Simulation summary

formula; system; theory; result
Al(CH3) adsorbed on Al/Cu-terminated η2-CuAl(001) (axes b < c < a); -; rev-vdW-DF2; "shortest bond from adsorbate Al to surface Al 2.65 Å; shortest bond from adsorbate Al to surface Cu 2.74 Å; Al-C bond length within the adsorbate 1.99 Å; C-H bond length within the adsorbate 1.10 Å"
Al(C2H5)3 adsorbed on Al-terminated Al3Ti(110) precovered with 17.1 Al per nm²; 1.4 nm² cell; rev-vdW-DF2; "shortest bond from adsorbate Al to surface Al 2.86 Å; longest Al-C bond length within the adsorbate 2.02 Å; C-C bond length within the adsorbate 1.53 Å"